First-principles data

Task: estimate the r2SCAN+rVV10 result for TlNi3CoO8 [R-3m, #166].
Answer: E_f -1.06 eV/atom